DFT results

O4TiV, film with its surfaces parallel to the (010) planes, ~8 Å slab cut parallel to {100} of the tetragonal parent structure, with S occupying the outermost O sites by HSE => largest atomic spin magnetic moment 0.839 μ_B
Hf4O in Pm-3m, No. 221, V_O× defect, supercell size: 40 atoms, chemical potential limit: Hf-rich by HSE (remark: doubtful: it includes the strain energy of another functional's geometry) => defect formation enthalpy ΔH_f 0.57 eV
Ti4Ga5Sn in P4/m, Ge substituting for Ga (next to 5 Ga, 1 Sn and 6 Ti), 1 in 15 by HSE (remark: doubtful: it includes the strain energy of another functional's geometry) => substitutional energy 0.19 eV
Ca2Hf3Ir4Zr in C222, No. 21 by r²SCAN => V/N 22.0 Å³ per atom
Pb3TeZr5 in P6_3/mcm, No. 193, V_Zr× defect (8-fold site), supercell of 36 atoms by HSE => N(E) within ~0.4 eV of E_F 0.450 states/eV per atom
Ni13V2 in P-1, No. 2 by DFT-LDA => N(E) within ~0.4 eV of E_F 1.302 states/eV per atom
AsPd2Te in P2_1/c, No. 14 by OFR2 (remark: doubtful: it includes the strain energy of another functional's geometry) => E_form -0.33 eV per atom
Al6Ta5 in Cmmm, No. 65 by PET-OMAD-S (machine-learned potential) => E_form -0.19 eV per atom
FeNiPt in C2, No. 5 by HSE03 => magnetization M 1.50 μB per atom
dinickel germanide in P-62m, No. 189 by r²SCAN => a 6.476 Å, length of lattice vector c 2.896 Å
ordered SnS1.5Te0.5, V_S× defect (site 1 of 2) in a sheet, 36-atom supercell, elemental reference states by HSE (remark: doubtful: it includes the strain energy of another functional's geometry) => defect formation enthalpy ΔH_f 1.44 eV
CaCl4Mn, Cr_Mn defect in a sheet, 1 of 6 replaced by r²SCAN => electron affinity 4.42 eV
Pd4Cu3Ga in I4/mmm by mTASK => N(E) within ~0.4 eV of E_F 0.245 states/eV per atom
MgAl2O4 in Cmcm by B1WC => calculated max. energy gap near E_F 6.832 eV, calculated gap between the highest occupied and lowest unoccupied levels 6.832 eV
Br2CaClNa in Cmcm, No. 63 by GGA-PBEsol => S-wave velocity of the polycrystalline material 1.622 km/s, Debye temperature derived from elastic moduli 180.6 K
Y3AgAl3Ge2 in P-62m, (10-10) surface, 18.1 Å film by HSE => calculated E_g 0.00 eV
Ge3Si5Ta2Ti6 in Pm, No. 6, Nb_Ta defect (next to 3 Ge, 5 Si, 2 Ta and 2 Ti), 1 of 4 replaced by HSE (remark: doubtful: it includes the strain energy of another functional's geometry) => substitutional energy -0.26 eV
IrRhZnGa in F-43m, (110) surface, 4.2 Å film by v2-sregTM => N(E) within ~0.2 eV of E_F 0.892 states/eV per atom
Rh4Co in R-3m, (10-11) surface, 6.9 Å film by GGA-PBEsol => avg. NN distance r_NN 2.520 Å, z_max − z_min of the slab's atomic positions 5.960 Å, shortest interatomic distance 2.451 Å
CdPbS3Sn in P3m1, No. 156 by PET-OMat-S (machine-learned potential) => C44 24.34 GPa, Poisson's ratio (Voigt–Reuss–Hill average) 0.341, aggregate compressional wave velocity V_P 3.717 km/s, S-wave velocity of the polycrystalline material 1.825 km/s, Debye temperature derived from elastic moduli 210.9 K
GeSi2Sn3 in Cm, No. 8 by DFT-LDA (remark: doubtful: it includes the strain energy of another functional's geometry) => E_form 0.12 eV per atom
Ag6La5Sr in Cmmm, No. 65, (100) slab, 8.0-Å-thick slab by r²SCAN => surface energy 0.79 J/m^2
Cd5Se2Te6Zn3 in R3m, No. 160, V_Cd× defect (site 1 of 5), supercell of 48 atoms by GGA-PBEsol (remark: doubtful) => total spin magnetic moment of the cell 0.150 μ_B, largest atomic spin magnetic moment 0.020 μ_B
ordered Hf0.25Ti0.75Se2 in P1, No. 1 by HSE => E_form -1.10 eV per atom